Computed values

crystal & space group & system & functional & remark & result \\
\hline
Cu2GeTe3 & Imm2 & -2.25% uniaxial strain along [001] & DFT-r2SCAN & without LO-TO splitting & highest-frequency Γ mode without LO–TO splitting 220 1/cm \\
magnesium scandium aluminum oxide MgScAlO$_{4}$ & Imma & - & OFR2 & - & computed electronic band gap 4.33 eV \\
WMoSn intermetallic & I4/mmm & - & r2SCAN+rVV10 & - & heat of formation 0.02 eV/atom \\
platinum lithium silver antimonide PtLiAgSb & F-43m & lattice parameters set to PtPdAgSb values & HISS+SOC & - & computed electronic band gap 0.00 eV \\
BaMgZn$_{2}$Al$_{2}$ intermetallic & P-3m1 & - & DFT-PBEsol & without LO-TO splitting & highest-frequency Γ mode without LO–TO splitting 276 1/cm \\
titanium telluride Ti$_{5}$Te & C2/m & - & DFT-r2SCAN & without LO-TO splitting & highest-frequency Γ mode without LO–TO splitting 274 1/cm \\
AsRhSe & P2$_{1}$3 & under 20 GPa & DFT-r2SCAN & - & wavenumber of the lowest-lying optical phonon at the Brillouin zone centre (negative if imaginary) 138.1 1/cm; one-third of the trace of the high-frequency dielectric tensor 16.91; directionally averaged long-wavelength refractive index 4.112; double refraction (n$_{e}$ − n$_{o}$) 0.000 \\
P$_{4}$SiSnZn$_{2}$ & I-4 & - & r2SCAN+D3(BJ) & - & mean atomic volume 20.4 Å3/atom \\
silver aluminum selenide AgAlSe$_{2}$ & P3m1 & +1.5% [1-100] uniaxial strain & DFT-HSE06 & - & average transverse strain -0.404 % \\
NbNi$_{5}$ intermetallic & F-43m & - & DFT-r2SCAN & - & DOS within ~0.2 eV of E$_{F}$ 0.717 states/eV per atom \\
copper bismuth manganese oxide CuBi$_{2}$MnO$_{6}$ & C2/m & - & BEEF-vdW & not the ground state & mean atomic volume 12.8 Å3/atom \\
Cs2NaLuCl6 double perovskite & Fm-3m & - & DFT-HSE06 & - & computed min. direct gap 6.748 eV \\
CdCu$_{2}$S$_{2}$Se$_{2}$V & Fmm2 & - & DFT (LDA) & - & magnetic moment per atom 0.12 μB/atom \\
YAlSn intermetallic & P-6m2 & lattice parameters set to LaAlSn values & DFT-HSE06 & - & DOS within ~0.2 eV of E$_{F}$ 0.257 states/eV per atom; mean magnitude of the group velocity on the Fermi surface 5.325 10⁵ m/s \\
CsLuRuH6 & F-43m & - & HSE06+BSE & doubtful & exciton binding energy (lowest direct state) 0.838 eV; first bright exciton energy E$_{X}$ 2.592 eV \\
In2Ga3As2Sb3 & Imm2 & - & DFT-r2SCAN & - & heat of formation -0.27 eV/atom \\
Sn3InO & Pm-3m & +1% biaxial strain in the (001) plane & DFT-r2SCAN & without LO-TO splitting & highest-frequency Γ mode without LO–TO splitting 76 1/cm \\
CNNbTa & Pmn2$_{1}$ & - & DFT-PBEsol & - & wavenumber of the lowest-lying optical phonon at the Brillouin zone centre (negative if imaginary) 145.6 1/cm; dimensionless electron–phonon coupling λ$_{el}$-ph 0.422; average distance an electron travels between collisions at 300 K 6.700 nm \\
potassium rhodium sulfide KRhS$_{2}$ & R-3m & - & DFT-PBEsol & - & elastic stiffness c13 43.58 GPa; elastic stiffness c33 87.28 GPa; elastic stiffness c44 36.35 GPa; ν$_{VRH}$ 0.272; speed of sound (longitudinal, polycrystalline) 5.305 km/s; transverse sound velocity v$_{t}$ of the polycrystalline aggregate 2.971 km/s \\
Cu$_{2}$Se$_{2}$SiTe$_{2}$Zn & Fmm2 & +1% [001] uniaxial strain & DFT-PBEsol & - & wavenumber of the lowest-lying optical phonon at the Brillouin zone centre (negative if imaginary) 51.47 1/cm \\
Hf$_{3}$S$_{5}$Se$_{3}$Ti & P3m1 & - & rVV10 & doubtful: the gap is so narrow that the bands may be crossed or inverted & computed electronic band gap 0.08 eV \\
LiBaP & P63/mmc & - & DFT-PBEsol & without LO-TO splitting & highest-frequency Γ mode without LO–TO splitting 362 1/cm \\
MgS$_{3}$SeZn$_{3}$ & P3m1 & - & DD-RSH-CAM & - & computed electronic band gap 3.54 eV \\
C$_{2}$GeSi & P3m1 & - & DFT-HSE06 & - & DOS within ~0.2 eV of E$_{F}$ 0.169 states/eV per atom \\
IrCu$_{3}$Al$_{2}$ intermetallic & Cmmm & - & DFT-PBEsol & - & DOS within ~0.2 eV of E$_{F}$ 0.443 states/eV per atom; shear modulus (VRH average) 63.81 GPa; Hill Young's modulus E$_{H}$ 169.8 GPa; ν$_{VRH}$ 0.331; speed of sound (longitudinal, polycrystalline) 5.166 km/s; transverse sound velocity v$_{t}$ of the polycrystalline aggregate 2.598 km/s \\
AsS$_{2}$Sc$_{3}$Se$_{4}$ & Cm & +0.75% [010] uniaxial strain & HSE06+D3(BJ) & - & mean atomic volume 21.6 Å3/atom \\
CuAu-type IrNb & - & under biaxial strain of +1.6% in the (110) plane, other dimensions fixed & N12 & without LO-TO splitting & highest-frequency Γ mode without LO–TO splitting 183 1/cm \\
Cu$_{2}$MgSSe$_{3}$Sn & Cm & - & r2SCAN+rVV10 & - & mean atomic volume 22.8 Å3/atom \\
Sb2S2Te & R3m & - & r2SCAN+rVV10 & - & heat of formation -0.25 eV/atom \\
IrNiCu & I4mm & on the lattice of CoNiCu & DFT-r2SCAN & - & wavenumber of the lowest-lying optical phonon at the Brillouin zone centre (negative if imaginary) 158.6 1/cm \\
Cd2InAl3O8 & R-3m & - & DFT-PBEsol & - & K$_{0}$ 168 GPa \\
Se$_{3}$TeTiZr & P3m1 & - & r2SCAN+rVV10 & - & wavenumber of the lowest-lying optical phonon at the Brillouin zone centre (negative if imaginary) 26.50 1/cm \\